BiIrSe2 in R-3m; r2SCAN+rVV10; magnetic moment: 0.00 Bohr magnetons per atom
Mo2O in I41/amd; r2SCAN meta-GGA; magnetic moment: 0.00 Bohr magnetons per atom